Simulation summary

- MnClF [Pmmn, No. 59]: r²SCAN+rVV10 energy of exfoliation 12.8 meV Å⁻²
- 1T-hafnium(IV) sulfide: r²SCAN+rVV10 energy of exfoliation 17.8 meV Å⁻²
- GdBrCl₂ [Cmcm, No. 63]: r²SCAN+rVV10 energy of exfoliation 15.9 meV Å⁻²
- MnBr2 [P-3m1]: r²SCAN+rVV10 energy of exfoliation 12.8 meV Å⁻²